## gaseous Zn2(S2CNEt2)4 in the saturated vapor over solid Zn2(S2CNEt2)4, molecular crystal, space group P21/c, Z = 2 in the primitive cell
r2SCAN-D4//rev-vdW-DF2 results
remark: the same calculation in rev-vdW-DF2 missed its lab check on differences between like compounds; melting and decomposition are ignored; this method overstates metal-organics' vapor pressures, on average over tenfold
vapor mole fraction yi at P_sat = 1 Torr: 9.3e-06

## gaseous CuC10H19N2 in the saturated vapor over solid Cu2(C10H19N2)2 (C10H19N2 has SMILES CC(C)(C)N=C1CCC(C)(C)[N-]1), molecular crystal, space group P21/c, Z = 2 in the primitive cell
rev-vdW-DF2 results
remark: this method missed its lab check on differences between like compounds; melting and decomposition are ignored; this method overstates metal-organics' vapor pressures, on average over tenfold; a very soft mode may overstate the entropy and pressure; this functional's sublimation energies depend on the pseudopotentials
vapor mole fraction yi at P_sat = 1 Torr: 3.9e-16

## gaseous GaC6H16N in the saturated vapor over solid Ga2(NiPr2)2H4, molecular solid, C2/c, 2 f.u. per primitive cell, assumed isostructural with the aluminum analogue
r2SCAN+rVV10//rev-vdW-DF2 results
remark: the same calculation in rev-vdW-DF2 missed its lab check on differences between like compounds; melting and decomposition are ignored; a very soft mode may overstate the entropy and pressure
vapor mole fraction yi at P_sat = 1 Torr: 0.025

## gaseous In2(C2H7N2)2(Me)4 in the saturated vapor over solid In2(C2H7N2)2(Me)4 (C2H7N2 has SMILES CN(C)[NH-]), molecular crystal, space group P-1, 1 formula unit per primitive cell, hypothetical packing copied from the Ga analogue
PBE0-D4//rev-vdW-DF2 results
remark: the same calculation in rev-vdW-DF2 missed its lab check on differences between like compounds; melting and decomposition are ignored; this method overstates metal-organics' vapor pressures, on average over tenfold; the real compound may be bridged, and far less volatile
vapor mole fraction yi at P_sat = 1 Torr: 1

## gaseous GaC4Cl2H10NO in the saturated vapor over solid Ga2(dmae)2Cl4, molecular crystal, space group P21/c, Z = 2 in the primitive cell
PBE0-D4//rev-vdW-DF2 results
remark: the same calculation in rev-vdW-DF2 missed its lab check on differences between like compounds; melting and decomposition are ignored; this method overstates metal-organics' vapor pressures, on average over tenfold
vapor mole fraction yi at P_sat = 1 Torr: 0.26

## gaseous GaBr3 in the saturated vapor over solid Ga2Br6, molecular crystal, space group P21/c, 2 formula units per primitive cell
PBE0-D4//rev-vdW-DF2 results
remark: the same calculation in rev-vdW-DF2 missed its lab check on differences between like compounds; melting and decomposition are ignored; a very soft mode may overstate the entropy and pressure
vapor mole fraction yi at P_sat = 1 Torr: 0.49

## gaseous In2(C2H6NO)2(Me)4 in the saturated vapor over solid In2(C2H6NO)2(Me)4 (C2H6NO has SMILES CN(C)[O-]), molecular crystal, space group P21/c, 2 formula units per primitive cell, hypothetical packing copied from the Ga analogue
r2SCAN+rVV10//rev-vdW-DF2 results
remark: the same calculation in rev-vdW-DF2 missed its lab check on differences between like compounds; melting and decomposition are ignored; the real compound may be bridged, and far less volatile
vapor mole fraction yi at P_sat = 1 Torr: 1

## gaseous ZrC10H30N6Si in the saturated vapor over solid Zr2(C6H18N4Si)2(NMe2)4 (C6H18N4Si has SMILES CN(C)[Si]([N-2])(N(C)C)N(C)C), molecular crystal, space group C2/c, Z = 2 in the primitive cell
PBE0-D4//rev-vdW-DF2 results
remark: the same calculation in rev-vdW-DF2 missed its lab check on differences between like compounds; melting and decomposition are ignored; this method overstates metal-organics' vapor pressures, on average over tenfold
vapor mole fraction yi at P_sat = 1 Torr: 1.8e-18

## gaseous CuC10H21N2 in the saturated vapor over solid Cu2(C10H21N2)2 (C10H21N2 has SMILES CCC(C)N=C(C)[N-]C(C)CC), molecular crystal, space group C2/c, 2 formula units per primitive cell, an ordered model of a disordered crystal
r2SCAN-D4//rev-vdW-DF2 results
remark: the same calculation in rev-vdW-DF2 missed its lab check on differences between like compounds; melting and decomposition are ignored; this method overstates metal-organics' vapor pressures, on average over tenfold; the crystal's structure is less sure, from a coarse mesh; a very soft mode may overstate the entropy and pressure
vapor mole fraction yi at P_sat = 1 Torr: 6.2e-23

## gaseous TiC10H30N6Si in the saturated vapor over solid Ti2(C6H18N4Si)2(NMe2)4 (C6H18N4Si has SMILES CN(C)[Si]([N-2])(N(C)C)N(C)C), crystalline molecular solid, P-1 symmetry, primitive-cell Z = 1
r2SCAN-D4//rev-vdW-DF2 results
remark: the same calculation in rev-vdW-DF2 missed its lab check on differences between like compounds; melting and decomposition are ignored; this method overstates metal-organics' vapor pressures, on average over tenfold
vapor mole fraction yi at P_sat = 1 Torr: 6.7e-20

## gaseous MoCl5 in the saturated vapor over solid Mo2Cl10, molecular crystal, space group C2/m, Z = 3 in the primitive cell
rev-vdW-DF2 results
remark: this method missed its lab check on differences between like compounds; melting and decomposition are ignored; the crystal's vibrations may need more k-points; the crystal's electronic state is unsure; this functional's sublimation energies depend on the pseudopotentials
vapor mole fraction yi at P_sat = 1 Torr: 1

## gaseous NbF5 in the saturated vapor over solid Nb4F20, crystalline molecular solid, C2/m symmetry, primitive-cell Z = 1
rev-vdW-DF2 results
remark: this method missed its lab check on differences between like compounds; melting and decomposition are ignored; this functional's sublimation energies depend on the pseudopotentials
vapor mole fraction yi at P_sat = 1 Torr: 0.18

## gaseous Zr2Cl8 in the saturated vapor over solid ZrCl4, crystallizing as chains in P2/c, with Z = 2 for the primitive cell
r2SCAN+rVV10//rev-vdW-DF2 results
remark: the same calculation in rev-vdW-DF2 missed its lab check on differences between like compounds; melting and decomposition are ignored
vapor mole fraction yi at P_sat = 1 Torr: 5.9e-05

## gaseous ZnC12H24N2S4 in the saturated vapor over solid Zn2(C6H12NS2)4 (C6H12NS2 has SMILES CCN(C(=S)[S-])C(C)C), molecular crystal, space group P21/c, 2 formula units per primitive cell
PBE0-D4//rev-vdW-DF2 results
remark: the same calculation in rev-vdW-DF2 missed its lab check on differences between like compounds; melting and decomposition are ignored; this method overstates metal-organics' vapor pressures, on average over tenfold
vapor mole fraction yi at P_sat = 1 Torr: 1

## gaseous ZnCl2 in the saturated vapor over solid ZnCl2, framework structure, space group P21/c, 12 formula units per primitive cell
r2SCAN+rVV10//rev-vdW-DF2 results
remark: the same calculation in rev-vdW-DF2 missed its lab check on differences between like compounds; melting and decomposition are ignored
vapor mole fraction yi at P_sat = 1 Torr: 0.98

## gaseous Ta2Br10 in the saturated vapor over solid Ta2Br10, molecular crystal, space group C2/m, 3 formula units per primitive cell
r2SCAN+rVV10//rev-vdW-DF2 results
remark: the same calculation in rev-vdW-DF2 missed its lab check on differences between like compounds; melting and decomposition are ignored
vapor mole fraction yi at P_sat = 1 Torr: 2.1e-05

## gaseous Cr2F4O4 in the saturated vapor over solid CrO2F2, layered P21/c phase, primitive cell with Z = 4
r2SCAN+rVV10//rev-vdW-DF2 results
remark: the same calculation in rev-vdW-DF2 missed its lab check on differences between like compounds; melting and decomposition are ignored; the volume may be wrong, to judge by measurements; the crystal's bond lengths may be wrong, to judge by measurements
vapor mole fraction yi at P_sat = 1 Torr: 1.7e-19

## gaseous TiC10H27N3Si in the saturated vapor over solid Ti2(C6H15NSi)2(NMe2)4 (C6H15NSi has SMILES CC(C)(C)[Si](C)(C)[N-2]), molecular crystal, space group P21/c, Z = 2 in the primitive cell
r2SCAN+rVV10//rev-vdW-DF2 results
remark: the same calculation in rev-vdW-DF2 missed its lab check on differences between like compounds; melting and decomposition are ignored
vapor mole fraction yi at P_sat = 1 Torr: 7.4e-18